Simulation summary

r²SCAN+rVV10 predicts that an O vacancy with added F near the interface of amorphous Al<sub>2</sub>O<sub>3</sub> on monolayer MoS<sub>2</sub> (1.5 Å into the amorphous Al2O3 from interface 1) (remark: one site in one model; includes a wider rearrangement of the stack; a lower structure may be missing; not checked against measurements) has a binding energy (positive if bound) relative to interstitial F 5.2 Å into the amorphous Al2O3 (Fermi level at the VBM of monolayer MoS2) of 0.96 eV, a binding energy (positive if bound) relative to interstitial F 5.2 Å into the amorphous Al2O3 (Fermi level at mid-gap of monolayer MoS2) of 0.96 eV and a binding energy (positive if bound) relative to interstitial F 5.2 Å into the amorphous Al2O3 (Fermi level at the CBM of monolayer MoS2) of 0.96 eV.